Computed values

Crystal & Symmetry & System & Functional & Result \\
\hline
WTe2 (tungsten(IV) telluride) & - & atomically thin sheet, bilayer, 0° twist, Te atop Te & HSE06@PBE & ionization energy 4.69 eV \\
ScInB2N4 & P3m1 & 1 + 1 superlattice & SCAN & average electron effective mass 0.37 m₀ \\